First-principles data

compound & system & functional & remark & ⁶⁷Zn C_Q [MHz] \\
\hline
amorphous-phase InGaZnO$_4$ & Zn atom (bonded to 5 O; 2.54 Å from the defect) at interstitial H (charge +1; as a hydroxyl; nearest metals Ga at 2.5 Å, Zn at 2.5 Å, Zn at 2.7 Å, Ga at 2.7 Å and Ga at 2.8 Å) & HSE06 on r²SCAN geometries & such values missed their lab check; a learned potential made the glass; includes a lasting rearrangement of the glass & -12.3 \\